Calculated properties

[LAK on r²SCAN geometries] a-InGaZnO4 (cooling rate 3 K/ps), O atom (bonded to 1 In, 1 Ga and 1 Zn at 1.83 to 2.08 Å), undefected host, quenched structure no. 7 (remark: such values missed their lab check; a learned potential made the glass): ¹⁷O quadrupolar coupling constant C_Q = 5.34 MHz
[HSE06-D3(BJ)//r²SCAN+rVV10] amorphous HfO2 with 6.7×10¹⁴ OH/cm², HfCl4 adsorbed on a full inhibitor layer of butylphosphonic acid (bound by BuPO3H2 + OH* → PC4H10O3* + H2O; 3.3 per nm²), in-plane cell area 1.19 nm² (remark: not checked against measurements; it binds more strongly between the inhibitors; one patch of a glass that a learned potential made): molecular E_ads, negative for exothermic adsorption = -1.36 eV
[transition-state theory on optB88-vdW//r²SCAN+rVV10] clean Ru(0001) surface, tris(dimethylamino)silane adsorbed on a full inhibitor layer of (dimethylamino)trimethylsilane (bound by SiMe3(NMe2) → SiC5H14N* + ½ H2; 1.9 per nm²), in-plane cell area 1.57 nm² (remark: not checked against measurements; with estimated vibrations): 150 °C rate constant for desorption as the intact molecule, as log10(k/s⁻¹) = 11.2, 250 °C rate constant for desorption as the intact molecule, as log10(k/s⁻¹) = 12.6
[HSE06-D3(BJ)//r²SCAN+rVV10] amorphous SiO2 with 4.1×10¹⁴ OH/cm², reaction O-H* + Hf(MeCp)2Me2 → O-Hf(MeCp)2Me* + CH4 (Hf(MeCp)2Me2 = dimethylbis(methylcyclopentadienyl)hafnium) at a full inhibitor layer of (dimethylamino)trimethylsilane (bound by SiMe3(NMe2) + H* → SiC3H9* + C2H7N; 2.8 per nm²), in-plane cell area 1.45 nm² (remark: not checked against measurements; from a constrained structure, not a true saddle; one patch of a glass that a learned potential made; the slab has a lower form): transition-state energy relative to the separated reactants = 1.77 eV, activation energy from the adsorbed state = 2.49 eV, ETS(inhibited) − ETS(uninhibited), each at its best site = 2.36 eV
[r²SCAN+rVV10] clean Cu(110) surface after uptake of 11.2 H atoms/nm², 0.72 nm² slab cell (remark: from a provisional projection): initial mean ICOHP of intact Cu–Cu backbonds, surface Cu later bonded to 2 added H = -0.93 eV, bond-averaged ICOHP for intact back bonds from surface Cu with 2 added H to neighboring Cu, after modification = -0.72 eV
[r²SCAN+rVV10] isolated slab with 8 metal-atom layers built from bulk ferroelectric Pca21 Hf0.5Zr0.5O2 in the (110) orientation, 3 HF adsorbed for every 37 Å² of each face, alternately stacked Hf and Zr planes, polar direction parallel to c (remark: not checked against measurements): surface energy σ (mean of both faces, relative to the crystal and free HF at 0 K) = -0.97 J/m2, energy with respect to the bulk monoclinic (P21/c) phase and isolated HF at 0 K = -238.3 meV per cation, relative energy of the parent bulk polymorph, referenced to bulk monoclinic P21/c = 39.3 meV per cation, ΔE per adsorbed HF with respect to the clean film (negative when adsorption is favored) = -2.244 eV
[r2SCAN] Si, Au-C pair (AuSi–CSi), charge -1, C3v symmetry, local vibrational mode: the only one, 2-fold degenerate: harmonic vibrational frequency = 686 cm^-1, harmonic frequency calculated in the 64-atom host supercell with one k-point = 687 cm^-1, harmonic wavenumber ν̃ with the defect's carbon-12 atom replaced by carbon-13 = 665 cm^-1
[rev-vdW-DF2//r²SCAN+rVV10] clean Mo(110) surface, reaction imidazole → N2C3H3* + H* (by N-H scission), in-plane cell area 1.12 nm² (remark: not checked against measurements): E(adsorbed products) − E(separated reactants), with the surface annealed = -2.74 eV